Computed values

rock salt lead(II) telluride [Fm3̄m] by HSE06@PBE → calculated smallest direct gap 1.113 eV [measured: smallest direct gap 0.32 eV (rocksalt, 300 K)]